Computed values

At the HSE06 hybrid DFT level, GaInP₂(010) in Cm (t_film = 10.0 Å) shows a surface formation energy of 0.73 J m⁻². At the DFT-LDA level, Ag₂SrTe₂(101̄1) in P3̄m1 (t_film = 3.5 Å) (remark: doubtful: it includes the strain energy of another functional's geometry) shows a surface formation energy of 0.44 J m⁻².